When thermal WSi2 ALD on WSi2(112) (tetragonal, Si-terminated) with the precursor W((CH3)3CN)2(N(CH3)2)2 followed by the co-reactant SiH4 (doses: 10 Pa for 2 s then 100 Pa for 10 s, with 5 s purges) is calculated with a mean-field microkinetic model on optB88-vdW//rev-vdW-DF2 (worse than guessing on published processes) (remark: this model missed its lab check; growth from the precursor alone may be false; the model has no sink for the precursor's carbon, so any that stays limits growth; saturation is unsure, as dense layers rebuild the surface; no growth of WSi2, with solid Si3N4 favoured; that may be false, as this functional puts deposition too far uphill; not yet steady), the net areal density of Si atoms added per cycle at 100 °C is 0.00 atoms/nm², the net areal density of W atoms added per cycle at 100 °C is 0.00 atoms/nm², the net areal density of Si atoms added per cycle at 300 °C is 0.023 atoms/nm² and the net areal density of W atoms added per cycle at 300 °C is 0.011 atoms/nm².
When thermal ALD of Ti5Si3 on Si/Ti-terminated Ti5Si3(0001) from Ti(N(CH3)2)2Cl2, then SiHCl3, then H2 (doses: 10 Pa for 2 s then 100 Pa for 10 s then 100 Pa for 10 s, with 5 s purges) is calculated with a mean-field microkinetic model on RPBE//rev-vdW-DF2 (worse than guessing on published processes) (remark: this model missed its lab check; growth from the precursor alone may be false; the model has no sink for the precursor's carbon, so any that stays limits growth; some by-products' volatility is assumed; etching; that may be false, as this functional puts deposition too far uphill), the net areal density of Si atoms added per cycle at 200 °C is -0.69 atoms/nm² and the net areal density of Ti atoms added per cycle at 200 °C is -1.1 atoms/nm².
When thermal ALD of TiSi2 on Si-terminated C49-TiSi2(021) (axes a < c < b) from Ti(N(CH3)2)3Cp, then SiH3CH3 (doses: 10 Pa for 2 s then 100 Pa for 10 s, with 5 s purges) is calculated with a mean-field microkinetic model on rev-vdW-DF2 (worse than guessing on published processes) (remark: this model missed its lab check; the model has no sink for the precursor's carbon, so any that stays limits growth; no growth of TiSi2, with solid TiN favoured; that may be false, as this functional puts deposition too far uphill), the net areal density of Si atoms added per cycle at 100 °C is 0.00 atoms/nm² and the net areal density of Ti atoms added per cycle at 100 °C is 0.00 atoms/nm².
We ran a mean-field microkinetic model on optB88-vdW//rev-vdW-DF2 (worse than guessing on published processes) on thermal ALD of TiSi on Si-terminated TiSi(210) (axes b < c < a) from TiI4, then SiCl4, then H2 (doses: 10 Pa for 2 s then 100 Pa for 10 s then 100 Pa for 10 s, with 5 s purges) (remark: this model missed its lab check; some by-products' volatility is assumed; no growth of TiSi; that may be false, as this functional puts deposition too far uphill) and found that its net areal density of Si atoms added per cycle at 100 °C is 0.00 atoms/nm², its net areal density of Ti atoms added per cycle at 100 °C is 0.00 atoms/nm², its net areal density of Si atoms added per cycle at 200 °C is 0.00 atoms/nm², its net areal density of Ti atoms added per cycle at 200 °C is 0.00 atoms/nm², its net areal density of Si atoms added per cycle at 300 °C is 0.00 atoms/nm² and its net areal density of Ti atoms added per cycle at 300 °C is 0.00 atoms/nm².